DFT results

With r2SCAN-D4//ωB97X-D3(BJ), we obtain for the gas-phase ion-pair formation e⁻ + MoF5(NHMe) → MoF5⁻ + NHMe⁺ (rearranged) + e⁻ (remark: not checked against measurements) a reaction threshold energy from thermochemistry at 0 K of 5.71 eV.
With B2GP-PLYP-D3(BJ)//ωB97X-D3(BJ), we obtain for the gas-phase dissociative electron attachment e⁻ + HfEt(NMe2)3 → HfEt(NMe2)2⁻ + NMe2 (remark: not checked against measurements) a reaction threshold energy from thermochemistry at 0 K of 4.04 eV.
With r2SCAN-D4//ωB97X-D3(BJ), we obtain for the gas-phase dissociative ionization e⁻ + AcOEt → OEt + CH3CO⁺ + 2 e⁻ (parent molecule: ethyl acetate) (remark: a structure keeps a stray imaginary mode) a reaction threshold energy from thermochemistry at 0 K of 11.04 eV.
Calculations on electron-impact dissociative attachment of CoF(CO)2 gas forming Co(CO)2 and F⁻ with B2GP-PLYP-D3(BJ)//ωB97X-D3(BJ) (remark: not checked against measurements; the double hybrid and the other functionals disagree; spin-contaminated) yield a reaction threshold energy from thermochemistry at 0 K of 0.20 eV.
With CCSD(T)//ωB97X-D3(BJ), we obtain for the gas-phase dissociative electron attachment e⁻ + Si(iPr)Cl3 → SiCl3⁻ + iPr (remark: not checked against measurements) a reaction threshold energy from thermochemistry at 0 K of 0.89 eV.
With ωB97M-V//ωB97X-D3(BJ), we obtain for the gas-phase dissociative electron attachment e⁻ + NiCl2(C2H4) → NiCl(C2H4)⁻ + Cl (remark: not checked against measurements; unsure, as CCSD(T) disagrees; the double hybrid and the other functionals disagree) a reaction threshold energy from thermochemistry at 0 K of 1.37 eV.
Calculations on the process SnHF(g) + e⁻ → SnF(g) + H⁺(g) + 2e⁻ with r2SCAN-D4//ωB97X-D3(BJ) (remark: not checked against measurements) yield a reaction threshold energy from thermochemistry at 0 K of 16.10 eV.
With r2SCAN-D4//ωB97X-D3(BJ), we obtain for the gas-phase dissociative ionization e⁻ + MgH(tBu) → Mg(tBu)⁺ + H + 2 e⁻ (remark: not checked against measurements) a reaction threshold energy from thermochemistry at 0 K of 9.00 eV.
With r2SCAN-D4//ωB97X-D3(BJ), we obtain for the gas-phase ion-pair formation e⁻ + NiF(acac) → Ni(acac)⁺ + F⁻ + e⁻ (acac: acetylacetonato) (remark: not checked against measurements) a reaction threshold energy from thermochemistry at 0 K of 8.61 eV.
Calculations on the gas-phase dissociative electron attachment e⁻ + SnCl2(OEt) → SnCl2 + OEt⁻ with PBE0-D3(BJ)//ωB97X-D3(BJ) (remark: not checked against measurements) yield a reaction threshold energy from thermochemistry at 0 K of -0.22 eV.
Calculations on the gas-phase dissociative ionization e⁻ + MoCl(OEt) → MoCl⁺ + OEt + 2 e⁻ with r2SCAN-D4//ωB97X-D3(BJ) (remark: not checked against measurements; a structure keeps a stray imaginary mode) yield a reaction threshold energy from thermochemistry at 0 K of 11.77 eV.
With ωB97M-V//ωB97X-D3(BJ), we obtain for the FeI(CO)2⁺ + CO + 2e⁻ channel in electron ionization of gas-phase FeI(CO)3 (remark: not checked against measurements; far from the other functionals; a ground state's spin is unsure) a reaction threshold energy from thermochemistry at 0 K of 8.33 eV.
Calculations on the gas-phase dissociative electron attachment e⁻ + Hf(OEt)3 → Hf(OEt)2 + OEt⁻ with ωB97M-V//ωB97X-D3(BJ) (remark: not checked against measurements) yield a reaction threshold energy from thermochemistry at 0 K of 3.17 eV.
With CCSD(T)//ωB97X-D3(BJ), we obtain for the gas-phase ion-pair formation e⁻ + CH2=NH → CH2⁺ + NH⁻ + e⁻ (parent molecule: methanimine) (remark: not checked against measurements) a reaction threshold energy from thermochemistry at 0 K of 16.71 eV.
Calculations on the gas-phase dissociative electron attachment e⁻ + Sn(OMe)2 → Sn(OMe) + OCH3⁻ with B2GP-PLYP-D3(BJ)//ωB97X-D3(BJ) (remark: not checked against measurements) yield a reaction threshold energy from thermochemistry at 0 K of 2.07 eV.
Calculations on the process SiF3I(g) + e⁻ → SiF3(g) + I⁺(g) + 2e⁻ with PBE0-D3(BJ)//ωB97X-D3(BJ) (remark: not checked against measurements) yield a reaction threshold energy from thermochemistry at 0 K of 13.70 eV.
With B2GP-PLYP-D3(BJ)//ωB97X-D3(BJ), we obtain for the process GaHF2(g) + e⁻ → GaHF(g) + F⁺(g) + 2e⁻ (remark: not checked against measurements) a reaction threshold energy from thermochemistry at 0 K of 22.83 eV.
With ωB97M-V//ωB97X-D3(BJ), we obtain for the gas-phase dissociative electron attachment e⁻ + GeHMeCl2 → GeHCl2⁻ + CH3 (remark: not checked against measurements) a reaction threshold energy from thermochemistry at 0 K of 0.32 eV.
With r2SCAN-D4//ωB97X-D3(BJ), we obtain for the gas-phase dissociative ionization e⁻ + SnCl4(py) → SnCl3(py)⁺ + Cl + 2 e⁻ (py: pyridine) (remark: not checked against measurements) a reaction threshold energy from thermochemistry at 0 K of 9.83 eV.
With B2GP-PLYP-D3(BJ)//ωB97X-D3(BJ), we obtain for the gas-phase dissociative electron attachment e⁻ + tBuNH2 → NHtBu + H⁻ (parent molecule: tert-butylamine) (remark: not checked against measurements) a reaction threshold energy from thermochemistry at 0 K of 3.67 eV.
With ωB97M-V//ωB97X-D3(BJ), we obtain for the gas-phase dissociative ionization e⁻ + GaMe(OMe)2 → GaMe(OMe)⁺ + OCH3 + 2 e⁻ (remark: not checked against measurements) a reaction threshold energy from thermochemistry at 0 K of 10.36 eV.
With B2GP-PLYP-D3(BJ)//ωB97X-D3(BJ), we obtain for the gas-phase dissociative electron attachment e⁻ + SiCl2(NHtBu) → SiCl2 + NHtBu⁻ (remark: not checked against measurements) a reaction threshold energy from thermochemistry at 0 K of 1.90 eV.
Calculations on the gas-phase dissociative ionization e⁻ + MgCl(SMe) → Mg(SMe)⁺ + Cl + 2 e⁻ with B2GP-PLYP-D3(BJ)//ωB97X-D3(BJ) (remark: not checked against measurements) yield a reaction threshold energy from thermochemistry at 0 K of 11.73 eV.
With ωB97M-V//ωB97X-D3(BJ), we obtain for the gas-phase dissociative ionization e⁻ + SeMeBr → SeMe⁺ + Br + 2 e⁻ (remark: not checked against measurements) a reaction threshold energy from thermochemistry at 0 K of 10.93 eV.
Calculations on the process TeO2Br2(g) + e⁻ → TeO2Br⁺(g, rearranged) + Br(g) + 2e⁻ with PBE0-D3(BJ)//ωB97X-D3(BJ) (remark: not checked against measurements) yield a reaction threshold energy from thermochemistry at 0 K of 11.16 eV.
Calculations on the gas-phase dissociative electron attachment e⁻ + MoF2Cl3 → MoF2Cl2 + Cl⁻ with r2SCAN-D4//ωB97X-D3(BJ) (remark: not checked against measurements) yield a reaction threshold energy from thermochemistry at 0 K of -0.97 eV.
Calculations on the gas-phase ion-pair formation e⁻ + NiPr → (CH3)2CN⁺ (rearranged) + H⁻ + e⁻ (parent molecule: isopropylnitrene) with PBE0-D3(BJ)//ωB97X-D3(BJ) (remark: not checked against measurements) yield a reaction threshold energy from thermochemistry at 0 K of 6.89 eV.
Calculations on the Pt(CO)(PH3)⁺ + CO + 2e⁻ channel in electron ionization of gas-phase Pt(CO)2(PH3) with ωB97M-V//ωB97X-D3(BJ) (remark: not checked against measurements) yield a reaction threshold energy from thermochemistry at 0 K of 8.69 eV.
Calculations on the gas-phase dissociative electron attachment e⁻ + SbMe2(NHMe) → SbMe(NHMe) + CH3⁻ with CCSD(T)//ωB97X-D3(BJ) (remark: not checked against measurements) yield a reaction threshold energy from thermochemistry at 0 K of 2.41 eV.
With PBE0-D3(BJ)//ωB97X-D3(BJ), we obtain for the gas-phase dissociative ionization e⁻ + TaO2Cl → TaOCl + O⁺ + 2 e⁻ (remark: not checked against measurements; a ground state's spin is unsure; lacks the spin-orbit correction) a reaction threshold energy from thermochemistry at 0 K of 20.67 eV.
With ωB97M-V//ωB97X-D3(BJ), we obtain for the gas-phase dissociative electron attachment e⁻ + BH(OEt) → B(OEt)⁻ (as loosely held pieces) + H (remark: not checked against measurements) a reaction threshold energy from thermochemistry at 0 K of 1.45 eV.
Calculations on the gas-phase dissociative ionization e⁻ + Ru(CO)(CNMe) → Ru(CO)⁺ + CNMe + 2 e⁻ (CNMe: methyl isocyanide) with PBE0-D3(BJ)//ωB97X-D3(BJ) (remark: not checked against measurements; a ground state's spin is unsure) yield a reaction threshold energy from thermochemistry at 0 K of 9.43 eV.